When Zn5GeAs2S4 (space group P-4m2) (bands: hse06, direction: fastest, kelvin: 300, field: 100, length: 50) is calculated with ensemble Monte Carlo (on r2SCAN's valleys corrected by HSE06), the electron vd,max is 1.53 10⁷ cm/s, the field strength at which the electron drift velocity rises to 90% of its maximum is 25 kV/cm and the electron drift mobility in the field direction from Monte Carlo simulation is 950 cm²/Vs.
When NaInSeS (space group R3m) (bands: hse06, direction: fastest, kelvin: 300, field: 100, length: 50) is calculated with ensemble Monte Carlo (on r2SCAN's valleys corrected by HSE06), the electron vd,max is 1.07 10⁷ cm/s, the field strength at which the electron drift velocity rises to 90% of its maximum is 140 kV/cm, the electron drift velocity under an applied field of 100 kV/cm is 0.76 10⁷ cm/s, the ensemble-averaged electron energy at a field strength of 100 kV/cm is 0.070 eV, the mean electron velocity over the first 50 nm of travel (E = 100 kV/cm) is 0.72 10⁷ cm/s and the electron drift mobility in the field direction from Monte Carlo simulation is 96 cm²/Vs.
When K2Sn2O3 (space group I213) is calculated with ensemble Monte Carlo (on r2SCAN's valleys corrected by HSE06) (remark: with couplings borrowed from higher states), the electron vd,max is 0.82 10⁷ cm/s, the field strength at which the electron drift velocity rises to 90% of its maximum is 590 kV/cm, the electron drift mobility in the field direction from Monte Carlo simulation is 31 cm²/Vs, the ensemble-averaged electron energy at a field strength of 300 kV/cm is 0.065 eV, the mean electron velocity over the first 50 nm of travel (E = 300 kV/cm) is 0.54 10⁷ cm/s and the electron drift velocity under an applied field of 300 kV/cm is 0.55 10⁷ cm/s.
When Ag2SiS3 (space group Cmc21) (bands: hse06, direction: fastest, kelvin: 300, field: 100, length: 50) is calculated with ensemble Monte Carlo (on r2SCAN's valleys corrected by HSE06), the electron vd,max is 1.53 10⁷ cm/s, the field strength at which the electron drift velocity rises to 90% of its maximum is 47 kV/cm, the field Ep at the maximum of the electron velocity-field characteristic is 65 kV/cm, the electron velocity roll-off from the peak field Ep to 2E_p is 32 %, the electron drift velocity under an applied field of 100 kV/cm is 1.28 10⁷ cm/s and the ensemble-averaged electron energy at a field strength of 100 kV/cm is 0.343 eV.
When trigonal CdI (space group P-3m1) (bands: hse06, direction: fastest, kelvin: 300, field: 100, length: 50) is calculated with ensemble Monte Carlo (on r2SCAN's valleys corrected by HSE06), the electron vd,max is 0.52 10⁷ cm/s, the field strength at which the electron drift velocity rises to 90% of its maximum is 27 kV/cm, the field Ep at the maximum of the electron velocity-field characteristic is 37 kV/cm, the electron velocity roll-off from the peak field Ep to 2E_p is 21 %, the electron drift velocity under an applied field of 100 kV/cm is 0.37 10⁷ cm/s and the ensemble-averaged electron energy at a field strength of 100 kV/cm is 0.381 eV.
We ran ensemble Monte Carlo (on r2SCAN's valleys corrected by HSE06) on MgZn5N4 (space group C2) and found that its electron vd,max is 3.27 10⁷ cm/s, its field strength at which the electron drift velocity rises to 90% of its maximum is 57 kV/cm, its electron drift mobility in the field direction from Monte Carlo simulation is 1400 cm²/Vs and its mean electron velocity over the first 50 nm of travel (E = 300 kV/cm) is 5.12 10⁷ cm/s.
We ran Monte Carlo on r2SCAN's valleys on rhombohedral NaLaCd2Te2S2 (space group R-3m) (bands: r2scan, direction: fastest, kelvin: 300, field: 100, length: 50) and found that its electron vd,max is 0.48 10⁷ cm/s, its field strength at which the electron drift velocity rises to 90% of its maximum is 170 kV/cm, its electron velocity roll-off from the peak field Ep to 2E_p is 17 %, its electron drift velocity under an applied field of 100 kV/cm is 0.38 10⁷ cm/s, its ensemble-averaged electron energy at a field strength of 100 kV/cm is 0.129 eV and its mean electron velocity over the first 50 nm of travel (E = 100 kV/cm) is 0.43 10⁷ cm/s.
We ran ensemble Monte Carlo (on r2SCAN's valleys corrected by HSE06, with an input set by hand) on trigonal MgZn2Se2S (space group P3m1) (bands: hse06, direction: fastest, kelvin: 300, field: 100, length: 50, mass: 0.1) (remark: with an input chosen by hand) and found that its electron vd,max is 2.33 10⁷ cm/s, its field strength at which the electron drift velocity rises to 90% of its maximum is 28 kV/cm, its field Ep at the maximum of the electron velocity-field characteristic is 36 kV/cm, its electron velocity roll-off from the peak field Ep to 2E_p is 38 %, its electron drift velocity under an applied field of 100 kV/cm is 1.14 10⁷ cm/s and its ensemble-averaged electron energy at a field strength of 100 kV/cm is 1.031 eV.